{"formula": "gaseous ZnMe(OAc)", "case": "name: (acetato)(methyl)zinc", "xc": "binary-encounter-Bethe (BEB) theory on G0W0 levels//ωB97X-D3(BJ)", "remark": "not checked against measurements", "total electron-impact ionization cross section Q_ion(100 eV) [Å²]": 13.4, "total electron-impact ionization cross section Q_ion(200 eV) [Å²]": 11.6, "total electron-impact ionization cross section Q_ion(500 eV) [Å²]": 7.50, "total electron-impact ionization cross section Q_ion(1000 eV) [Å²]": 4.77}
{"formula": "gaseous P(CF3)3", "case": "name: tris(trifluoromethyl)phosphine", "xc": "binary-encounter-Bethe (BEB) theory on G0W0 levels//ωB97X-D3(BJ)", "remark": "not checked against measurements", "total electron-impact ionization cross section Q_ion(100 eV) [Å²]": 17.2, "total electron-impact ionization cross section Q_ion(200 eV) [Å²]": 15.8, "total electron-impact ionization cross section Q_ion(500 eV) [Å²]": 10.5, "total electron-impact ionization cross section Q_ion(1000 eV) [Å²]": 6.69}
{"formula": "gaseous PO2I", "case": "name: iododioxophosphorus", "xc": "binary-encounter-Bethe (BEB) theory on G0W0 levels//ωB97X-D3(BJ)", "remark": "not checked against measurements", "total electron-impact ionization cross section Q_ion(100 eV) [Å²]": 9.93, "total electron-impact ionization cross section Q_ion(200 eV) [Å²]": 7.96, "total electron-impact ionization cross section Q_ion(500 eV) [Å²]": 4.71, "total electron-impact ionization cross section Q_ion(1000 eV) [Å²]": 2.86}
{"formula": "gaseous WOCl4(NHMe2)", "case": "name: tetrachloro(dimethylamine)oxotungsten", "xc": "binary-encounter-Bethe (BEB) theory on G0W0 levels//ωB97X-D3(BJ)", "remark": "not checked against measurements", "total electron-impact ionization cross section Q_ion(100 eV) [Å²]": 27.4, "total electron-impact ionization cross section Q_ion(200 eV) [Å²]": 21.6, "total electron-impact ionization cross section Q_ion(500 eV) [Å²]": 12.6, "total electron-impact ionization cross section Q_ion(1000 eV) [Å²]": 7.64}
{"formula": "gaseous SiMe2(OEt)2", "case": "name: diethoxydimethylsilane", "xc": "binary-encounter-Bethe (BEB) theory on G0W0 levels//ωB97X-D3(BJ)", "remark": "not checked against measurements", "total electron-impact ionization cross section Q_ion(100 eV) [Å²]": 24.0, "total electron-impact ionization cross section Q_ion(200 eV) [Å²]": 19.2, "total electron-impact ionization cross section Q_ion(500 eV) [Å²]": 11.3, "total electron-impact ionization cross section Q_ion(1000 eV) [Å²]": 6.86}
{"formula": "gaseous ZnMe(OCH2CF3)", "case": "name: methyl(2,2,2-trifluoroethoxo)zinc", "xc": "binary-encounter-Bethe (BEB) theory on G0W0 levels//ωB97X-D3(BJ)", "remark": "not checked against measurements", "total electron-impact ionization cross section Q_ion(100 eV) [Å²]": 15.0, "total electron-impact ionization cross section Q_ion(200 eV) [Å²]": 13.4, "total electron-impact ionization cross section Q_ion(500 eV) [Å²]": 8.81, "total electron-impact ionization cross section Q_ion(1000 eV) [Å²]": 5.64}
{"formula": "gaseous ICl", "case": "name: iodine monochloride", "xc": "binary-encounter-Bethe (BEB) theory on G0W0 levels//ωB97X-D3(BJ)", "remark": "not checked against measurements", "total electron-impact ionization cross section Q_ion(100 eV) [Å²]": 8.06, "total electron-impact ionization cross section Q_ion(200 eV) [Å²]": 5.97, "total electron-impact ionization cross section Q_ion(500 eV) [Å²]": 3.31, "total electron-impact ionization cross section Q_ion(1000 eV) [Å²]": 1.96}
{"formula": "gaseous i-C3F7I", "case": "name: heptafluoro-2-iodopropane", "xc": "binary-encounter-Bethe (BEB) theory on G0W0 levels//ωB97X-D3(BJ)", "remark": "not checked against measurements", "total electron-impact ionization cross section Q_ion(100 eV) [Å²]": 16.7, "total electron-impact ionization cross section Q_ion(200 eV) [Å²]": 14.7, "total electron-impact ionization cross section Q_ion(500 eV) [Å²]": 9.51, "total electron-impact ionization cross section Q_ion(1000 eV) [Å²]": 6.01}
{"formula": "gaseous GaH3", "case": "name: gallium trihydride", "xc": "binary-encounter-Bethe (BEB) theory on G0W0 levels//ωB97X-D3(BJ)", "remark": "not checked against measurements", "total electron-impact ionization cross section Q_ion(100 eV) [Å²]": 4.41, "total electron-impact ionization cross section Q_ion(200 eV) [Å²]": 3.59, "total electron-impact ionization cross section Q_ion(500 eV) [Å²]": 2.29, "total electron-impact ionization cross section Q_ion(1000 eV) [Å²]": 1.48}